Calculated properties

Formula & Space group & Theory & Band gap by PBE0 [eV] & measured \\
\hline
monoclinic RbAlSi$_2$O$_6$ & P2$_1$ & PBE0 & 7.06 & - \\
orthorhombic KIO$_3$ & Pnma & PBE0 & 6.31 & KIO3 (P1): optical gap 4.02 eV (single crystal, 298 K, optical absorption edge) \\
perovskite YGaO$_3$ & Pnma & PBE0 & 6.55 & - \\
trigonal BPH$_2$ & P3m1 & PBE0 & 5.10 & - \\